Calculated properties

cubic Y2O3 in Ia-3, complex formed by a H interstitial defect and a Ge substitutional on Y, global-minimum configuration found for each charge state / HSE06 (remark: the pair may not be bound; its two charges lie on unlike sites or axes; not checked against measurements) / CTL (0/-2) referenced to the valence band edge, cell volume changed hydrostatically by -1.5% 4.150 eV / CTL (0/-2) referenced to the valence band edge, cell volume changed hydrostatically by +1.5% 4.104 eV / thermodynamic transition level 0/-2 above the valence band edge for -2% biaxial strain on (001), in the most stable defect orientation 4.172 eV / thermodynamic transition level 0/-2 above the valence band edge for +2% biaxial strain on (001), in the most stable defect orientation 4.048 eV / (0/-2) charge transition level above the VBM at -1% strain under uniaxial stress along [110], most favorable defect orientation 4.121 eV / (0/-2) charge transition level above the VBM at +1% strain under uniaxial stress along [110], most favorable defect orientation 4.104 eV
monoclinic HfO2, complex formed by a W substitutional on Hf and a Ca substitutional on Hf, global-minimum configuration found for each charge state / HSE06 (remark: the supercell may bias an open shell's anisotropy; not checked against measurements) / CTL (-1/-2) referenced to the valence band edge, cell volume changed hydrostatically by -1.5% 4.058 eV / CTL (-1/-2) referenced to the valence band edge, cell volume changed hydrostatically by +1.5% 3.942 eV / ε(-1/-2) − E_VBM at -2% biaxial (001) strain 4.189 eV / ε(-1/-2) − E_VBM at +2% biaxial (001) strain 3.866 eV / ε(-1/-2) − E_VBM under [100] uniaxial stress at -1% strain 4.042 eV / ε(-1/-2) − E_VBM under [100] uniaxial stress at +1% strain 3.929 eV
wurtzite AlN, complex formed by a H interstitial defect and a Sc substitutional on Al, global-minimum configuration found for each charge state / HSE06 (remark: not checked against measurements) / CTL (+1/-1) referenced to the valence band edge, cell volume changed hydrostatically by -1.5% 3.217 eV / CTL (+1/-1) referenced to the valence band edge, cell volume changed hydrostatically by +1.5% 3.179 eV / ε(+1/-1) − E_VBM at -2% biaxial (001) strain 3.366 eV / ε(+1/-1) − E_VBM at +2% biaxial (001) strain 3.014 eV / (+1/-1) charge transition level above the VBM at -1% strain under uniaxial stress along [100], most favorable defect orientation 3.228 eV / (+1/-1) charge transition level above the VBM at +1% strain under uniaxial stress along [100], most favorable defect orientation 3.164 eV
diamond cubic Si, complex formed by a substitutional Se dopant and a substitutional Al dopant, global-minimum configuration found for each charge state / HSE06 / CTL (+1/0) referenced to the valence band edge, cell volume changed hydrostatically by -1.5% 0.904 eV / CTL (+1/0) referenced to the valence band edge, cell volume changed hydrostatically by +1.5% 0.918 eV / thermodynamic transition level +1/0 above the valence band edge for -2% biaxial strain on (001), in the most stable defect orientation 0.775 eV / thermodynamic transition level +1/0 above the valence band edge for +2% biaxial strain on (001), in the most stable defect orientation 0.720 eV / (+1/0) charge transition level above the VBM at -1% strain under uniaxial stress along [110], most favorable defect orientation 0.820 eV / (+1/0) charge transition level above the VBM at +1% strain under uniaxial stress along [110], most favorable defect orientation 0.851 eV
bixbyite Sc2O3, complex formed by a N substitutional on O and a F substitutional on O, global-minimum configuration found for each charge state / HSE06 (remark: the supercell may bias an open shell's anisotropy; not checked against measurements) / CTL (0/-1) referenced to the valence band edge, cell volume changed hydrostatically by -1.5% 5.638 eV / CTL (0/-1) referenced to the valence band edge, cell volume changed hydrostatically by +1.5% 5.525 eV / thermodynamic transition level 0/-1 above the valence band edge for -2% biaxial strain on (001), in the most stable defect orientation 5.588 eV / thermodynamic transition level 0/-1 above the valence band edge for +2% biaxial strain on (001), in the most stable defect orientation 5.387 eV / (0/-1) charge transition level above the VBM at -1% strain under uniaxial stress along [110], most favorable defect orientation 5.571 eV / (0/-1) charge transition level above the VBM at +1% strain under uniaxial stress along [110], most favorable defect orientation 5.546 eV
MgO in Fm-3m, B on Mg's site next to Ti on Mg's site, in its lowest form at each charge / HSE06 (remark: the supercell may bias an open shell's anisotropy; not checked against measurements) / CTL (+2/+1) referenced to the valence band edge, cell volume changed hydrostatically by -1.5% 4.912 eV / CTL (+2/+1) referenced to the valence band edge, cell volume changed hydrostatically by +1.5% 4.872 eV / thermodynamic transition level +2/+1 above the valence band edge for -2% biaxial strain on (001), in the most stable defect orientation 4.907 eV / thermodynamic transition level +2/+1 above the valence band edge for +2% biaxial strain on (001), in the most stable defect orientation 4.868 eV / (+2/+1) charge transition level above the VBM at -1% strain under uniaxial stress along [110], most favorable defect orientation 4.863 eV / (+2/+1) charge transition level above the VBM at +1% strain under uniaxial stress along [110], most favorable defect orientation 4.843 eV
HfZrO4 in Pc, complex formed by an Y substitutional on Zr and an Al substitutional on Zr, atomically ordered alloy, global-minimum geometry for each charge state q / HSE06 (remark: the pair may not be bound; its two charges lie on unlike sites or axes; not checked against measurements) / CTL (0/-2) referenced to the valence band edge, cell volume changed hydrostatically by -1.5% 1.450 eV / CTL (0/-2) referenced to the valence band edge, cell volume changed hydrostatically by +1.5% 1.486 eV / ε(0/-2) − E_VBM at -2% biaxial (001) strain 1.471 eV / ε(0/-2) − E_VBM at +2% biaxial (001) strain 1.469 eV / ε(0/-2) − E_VBM under [100] uniaxial stress at -1% strain 1.464 eV / ε(0/-2) − E_VBM under [100] uniaxial stress at +1% strain 1.467 eV
4H-SiC in P63mc, C on Si's site next to Cl on C's site, in its lowest form at each charge / HSE06 (remark: its two charges lie on unlike sites or axes; not checked against measurements) / CTL (+3/+2) referenced to the valence band edge, cell volume changed hydrostatically by -1.5% 0.900 eV / CTL (+3/+2) referenced to the valence band edge, cell volume changed hydrostatically by +1.5% 0.891 eV / ε(+3/+2) − E_VBM at -2% biaxial (001) strain 0.835 eV / ε(+3/+2) − E_VBM at +2% biaxial (001) strain 0.783 eV / (+3/+2) charge transition level above the VBM at -1% strain under uniaxial stress along [100], most favorable defect orientation 0.817 eV / (+3/+2) charge transition level above the VBM at +1% strain under uniaxial stress along [100], most favorable defect orientation 0.848 eV
sphalerite (ZnS), complex formed by the Zn vacancy and an Ag substitutional on Zn, global-minimum configuration found for each charge state / HSE06 (remark: not checked against measurements) / CTL (-1/-2) referenced to the valence band edge, cell volume changed hydrostatically by -1.5% 1.545 eV / CTL (-1/-2) referenced to the valence band edge, cell volume changed hydrostatically by +1.5% 1.609 eV / thermodynamic transition level -1/-2 above the valence band edge for +2% biaxial strain on (001), in the most stable defect orientation 1.555 eV / (-1/-2) charge transition level above the VBM at -1% strain under uniaxial stress along [110], most favorable defect orientation 1.565 eV / (-1/-2) charge transition level above the VBM at +1% strain under uniaxial stress along [110], most favorable defect orientation 1.580 eV
θ-Al2O3, complex formed by a Si substitutional on Al and a N substitutional on O, global-minimum configuration found for each charge state / HSE06 (remark: the supercell may bias an open shell's anisotropy; its two charges lie on unlike sites or axes; not checked against measurements) / CTL (+1/0) referenced to the valence band edge, cell volume changed hydrostatically by -1.5% 1.642 eV / CTL (+1/0) referenced to the valence band edge, cell volume changed hydrostatically by +1.5% 1.678 eV / ε(+1/0) − E_VBM at -2% biaxial (001) strain 1.588 eV / ε(+1/0) − E_VBM at +2% biaxial (001) strain 1.765 eV / ε(+1/0) − E_VBM under [100] uniaxial stress at -1% strain 1.661 eV / ε(+1/0) − E_VBM under [100] uniaxial stress at +1% strain 1.661 eV